r²SCAN ΔSCF on r²SCAN+rVV10 geometries predicts that a Si atom (in Cl3Si; bonded to 3 Cl, and to 2 Mo of the surface) of the adsorbed product of the step SiCl4 → SiCl3* + Cl* on adsorbate-free Mo(110) (adsorbate coverage of 0.89 per nm²) (remark: its lab check passed, but had no case like this; the product may have lower forms) has a BE(Si 2p3/2) relative to the Fermi edge with single-line experimental calibration of 101.19 eV.
B2GP-PLYP-D3(BJ)//ωB97X-D3(BJ) predicts that the gas-phase dissociative ionization e⁻ + Mo(NtBu)2Br → Mo(NtBu)Br + NtBu⁺ (rearranged) + 2 e⁻ (remark: not checked against measurements; spin-contaminated) has a thermodynamic threshold energy at 0 K of 10.91 eV.